Computed values

gas-phase reaction Al(C2H5)2(EtCp) → Al(cyclo[C(CH2)CHCHCHCH])(C2H5)2 + CH3
functional: a collision-limit estimate on CCSD(T)//PBE0-D3(BJ) with Lindemann falloff
remark: not checked against measurements
decadic logarithm of the maximum rate coefficient in s⁻¹ at 300 °C in 100 Pa of N2: -9.6

the gas-phase reaction Sr(OtBu)2 → Sr(OH)(OtBu) + Me2C=CH2
functional: transition-state theory on PBE0-D3(BJ)
remark: not checked against measurements
log10 k∞ (s⁻¹) at 200 °C: -14.8
log10 k∞ (s⁻¹) at 300 °C: -10.0
log10 k∞ (s⁻¹) at 400 °C: -6.5

amorphous InZnO_x (In/Zn = 1/3), In atom (neighbours O at 2.07, 2.10, 2.13, 2.19 and 2.27 Å; nearest metal Zn at 2.98 Å; 4.03 Å from the defect) at an O vacancy (charge +1; the missing O was bonded to 2 In and 2 Zn; nearest metals Zn at 1.8 Å, In at 2.1 Å, Zn at 2.2 Å, In at 2.9 Å and Zn at 3.0 Å)
functional: LAK on r2SCAN geometries
remark: a learned potential made the glass; it may ionize in a larger cell; this form is never the stable one in HSE06
integrated s spin density within the atom's PAW sphere: 0.001 electrons
p-orbital spin population in the atom's PAW sphere: 0.001 electrons
d-orbital spin population in the atom's PAW sphere: 0.000 electrons

amorphous multicomponent oxide with In, Ga and Zn cations in a mole ratio of 1:2:1, In atom (bonded to 6 O; 3.34 Å from the defect) at interstitial H (charge -1; as H on metal; nearest metals Zn at 1.5 Å, Ga at 2.1 Å, In at 3.3 Å, Zn at 3.4 Å and Ga at 3.5 Å)
functional: DFT-r2SCAN
remark: not checked against measurements; a learned potential made the glass; usually not the lowest form at this charge; includes a lasting rearrangement of the glass; without the cell's charged background, about 0.2 eV higher per unit of positive charge; with the core hole its sign may differ
initial-state chemical shift of the In 1s binding energy from its mean in the defect-free film: 0.03 eV
initial-state In 1s core-level binding energy shift relative to the same atom in the defect-free structure: 0.11 eV

amorphous InGaZnO4 cooled from the melt at 3 K/ps, O atom (bonded to 2 In, 1 Ga and 1 Zn; 3.45 Å from the defect) at interstitial H (charge -1; as H on metal; nearest metals Zn at 1.6 Å, Zn at 1.8 Å, Ga at 2.8 Å, Ga at 3.0 Å and In at 3.1 Å)
functional: DFT-r2SCAN
remark: not checked against measurements; a learned potential made the glass; usually not the lowest form at this charge; without the cell's charged background, about 0.2 eV higher per unit of positive charge; with the core hole its sign may differ
initial-state chemical shift of the O 1s binding energy from its mean in the defect-free film: 0.44 eV
initial-state O 1s core-level binding energy shift relative to the same atom in the defect-free structure: 0.06 eV

2H-WS2, substitutional Au on the W site
functional: DFT-HSE06
q_max (stable charge states): 0.00 e

HBr* on TiSi2(131) (C54 phase, Si/Ti termination, cell with a < b < c)
functional: r2SCAN+rVV10//rev-vdW-DF2
remark: the same calculation in rev-vdW-DF2 missed its lab check on binding energies; some starts fell apart, so it may be short-lived
Gibbs adsorption energy within the harmonic approximation at 200 °C and 10 Pa: 0.81 eV
Gibbs adsorption energy within the harmonic approximation at 300 °C and 10 Pa: 1.02 eV
Gibbs adsorption energy within the harmonic approximation at 400 °C and 10 Pa: 1.22 eV

the gas-phase insertion AlH(CH3)2 + SiF2 → AlH(SiF2CH3)(CH3)
functional: CCSD(T)//ωB97X-D3(BJ)
enthalpy change from reactants to products at 298 K: -129.8 kJ/mol

amorphous multicomponent oxide with In, Ga and Zn cations in a mole ratio of 2:1:2, O atom (bonded to 1 In, 2 Ga and 1 Zn; 3.40 Å from the defect) at an O vacancy holding one H (charge +1; as H on metal; the missing O was bonded to 2 In, 1 Ga and 1 Zn; nearest metals Zn at 1.9 Å, In at 2.2 Å, Ga at 2.4 Å, In at 2.6 Å and Zn at 3.1 Å)
functional: HSE06 on r2SCAN geometries
remark: such values missed their lab check; a learned potential made the glass
¹⁷O C_Q: -3.54 MHz

initially bare InP(110), after adsorbing 4.1 HCl per nm², removal of one surface atom as InCl(g), 1.47 nm² cell
functional: r2SCAN+rVV10
remark: not checked against measurements; an upper bound
removal energy at the easiest site found, with any ligands taken from the surface: 3.54 eV

amorphous multicomponent oxide with In, Ga and Zn cations in a mole ratio of 2:1:3, O atom (bonded to 1 Ga and 2 Zn; 2.79 Å from the defect) at an O vacancy holding two H (charge +2; as one H on metal and a hydroxyl; the missing O was bonded to 1 In and 3 Zn; nearest metals Zn at 1.7 Å, Zn at 2.2 Å, Zn at 2.2 Å, In at 2.5 Å and Zn at 3.0 Å)
functional: LAK on r2SCAN geometries
remark: such values missed their lab check; a learned potential made the glass
¹⁷O C_Q: -3.53 MHz

Se-doped ZnO (P63mc, 1.39% of O sites substituted, 5.9×10²⁰ cm⁻³), periodic dopants in charge state q = 0, undoped lattice parameters from r2SCAN, w/o SOC
functional: LAK on r2SCAN geometries
remark: not checked against measurements; other states lie between the host-like edges
calculated gap between occupied and unoccupied bands of the doped supercell at the sampled k-points: 1.428 eV

gaseous Ru(PhEt)(C4H6), name: (butadiene)(ethylbenzene)ruthenium
functional: ωB97M-V without VV10//ωB97X-D3(BJ)
remark: not checked against measurements
static isotropic electronic polarizability α_iso: 24.5 Å^3

zb-GaN:Ti with Ti on 12.5% of cation sites and compensating cation vacancies on 4.17%, stress-free, Ga40Ti6N48 SQS supercell, one configuration
functional: DFT-PBEsol
remark: not checked against measurements
E − Ewz: 34.6 meV per formula unit

baddeleyite (ZrO2), substitutional Fe on the Zr site, charge +2, spin 3, about C1 symmetry, nucleus: Zr with 7 O at 2.04 to 2.28 Å, 3.13 Å from the atom with the most spin
functional: r2SCAN on HSE06 geometries
remark: hardly checked against measurements for such a metal; the isotropic part lacks core polarization; in a test radical the isotropic part was over 25% off the all-electron value
Zr-91 spin-dipolar hyperfine constant A_dip (A∥ = A_iso + 2A_dip): -0.48 MHz

amorphous HfO2 with 6.7 OH per nm², reaction O-[C8H11O2Si]* + Hf(NMe2)4 → O-Hf(NMe2)3* + [C8H11O2Si]NMe2* (Hf(NMe2)4 = tetrakis(dimethylamido)hafnium) at a full inhibitor layer of trimethoxy(phenyl)silane (bound by SiPh(OMe)3 + H* → SiC8H11O2* + CH4O; 2.5 per nm²), less one molecule per cell,, 1.19 nm² cell
functional: rev-vdW-DF2//r2SCAN+rVV10
remark: not checked against measurements; one patch of a glass that a learned potential made; the reference layer relaxed to a lower form
reaction energy from the separated reactants to the adsorbed products: 0.39 eV